crystal; symmetry; method; result
Dy2Co5B4; Fmmm; r2SCAN; ΔHf -0.48 eV per atom
titanium iron arsenide (TiFeAs); Pnma; r2SCAN; net magnetization 0.00 Bohr magnetons per atom